PBEsol predicts that strontium magnesium sulfide (SrMg₄S₅) in C2/m has a mean high-frequency relative permittivity of 5.554 and an orientationally averaged refractive index in the long-wavelength limit of 2.357. PBEsol predicts that strontium magnesium zirconium nitride (Sr₂MgZr₃N₆) in C2/m (remark: doubtful) has a mean high-frequency relative permittivity of 10.45 and an orientationally averaged refractive index in the long-wavelength limit of 3.232.